Calculations on C at the Σ17 (410) symmetric tilt grain boundary ([001] tilt axis) in fcc Cu (solute coverage of one atom per 0.79 nm²) with GGA-PBEsol (remark: the same calculation in r2SCAN missed its lab check) yield a minimum segregation energy over all sites, relative to an interstitial site in bulk Cu (negative if bound) of -0.98 eV. Calculations on oxygen at the coincidence-lattice interface between Cu(111) and the Al-terminated (0001) face of wurtzite-structure AlN (lowest-energy interstitial position, area per solute 0.72 nm², commensurate at 13:9 surface cells, twist angle of 13.9°, in-plane strains of -2.2% and -2.2% in AlN) with r²SCAN (remark: not checked against measurements; an idealized interface, with no sites tried inside the AlN) yield a segregation energy relative to an interstitial site in bulk Cu (negative = favorable segregation) of -2.54 eV. Calculations on N at the Cu(111)/TiN(111) coincidence interface with Ti-terminated TiN (interfacial solute density of one atom per 0.66 nm², 4:3 surface cells in coincidence at 30°, TiN side strained by -2.4% and -2.4%) with r²SCAN (remark: not checked against measurements; an idealized interface, with no sites tried inside the TiN) yield a minimum segregation energy over all sites, relative to an interstitial site in bulk Cu (negative if bound) of -3.12 eV.